{"compound": "amorphous HfO₂ with 6.7 OH per 100 Å² of surface", "system": "reaction O-H* + HfCp(NMe2)3 → O-Hf(C5H5)(NMe2)2* + HNMe2 (HfCp(NMe2)3 = (cyclopentadienyl)tris(dimethylamido)hafnium) at a full inhibitor layer of acetic acid (bound by AcOH + OH* → C2H3O2* + H2O; 6.7 per nm²), less one molecule per cell,, 1.19 nm² slab cell, gas phase at 10 Pa", "method": "transition-state theory on rev-vdW-DF2//r2SCAN+rVV10", "remark": "not checked against measurements; a surface atom is drawn up, over an unknown barrier; from a constrained structure, not a true saddle; one patch of a glass that a learned potential made; the inhibitors move aside, over an unknown barrier; the top may be a constrained point on the way into the layer; with estimated vibrations", "Arrhenius E_a of the reaction from the adsorbed state at 250 °C [eV]": 2.01, "log10(k/s⁻¹) from the adsorbed state at 250 °C": -11.3, "log10 of the reactive sticking coefficient at 250 °C": -24.8}
{"compound": "clean Ru(101̄0) surface", "system": "reaction MoO2Cl2 → MoO2Cl* + Cl* at a full inhibitor layer of aniline (bound by aniline → C6H6N* + ½ H2; 3.3 per nm²), 0.92 nm² slab cell, gas phase at 10 Pa", "method": "transition-state theory on optB88-vdW//r2SCAN+rVV10", "remark": "not checked against measurements; an unconfirmed saddle; its electronic state is in doubt; r2SCAN+rVV10's magnetism here may be an artefact; the inhibitors move aside, over an unknown barrier; the product can fall back, so it assumes a further step that takes 1 s; with estimated vibrations", "log10 of net reaction events per site per second at 250 °C, disregarding competing reactions": -9.3, "log10 of net reaction events per site per second at 400 °C, disregarding competing reactions": -10.2, "log10 of net reaction events per site per second at 550 °C, disregarding competing reactions": -10.8}
{"compound": "clean (100) surface of TiN", "system": "reaction Mo(cht)(CO)3 → Mo(cht)(CO)2* + CO* (Mo(cht)(CO)3 = tricarbonyl(cycloheptatriene)molybdenum) at a full inhibitor layer of pyridine (bound by pyridine → C5H4N* + ½ H2; 4.5 per nm²), 1.78 nm² of surface per supercell", "method": "r2SCAN+rVV10", "remark": "not checked against measurements; from a constrained structure, not a true saddle; its electronic state is in doubt", "reaction barrier from the adsorbed state [eV]": 6.64}
{"compound": "β-Si₃N₄(0001) with Cl and NH coverages of 6.0 and 6.0 nm⁻²", "system": "reaction N-H* + RuCp2 → N-Ru(C5H5)* + CpH (RuCp2 = bis(cyclopentadienyl)ruthenium), 1.50 nm² of surface per supercell", "method": "optB88-vdW//r2SCAN+rVV10", "remark": "not checked against measurements", "reaction energy from the separated reactants to the separated products [eV]": 2.90}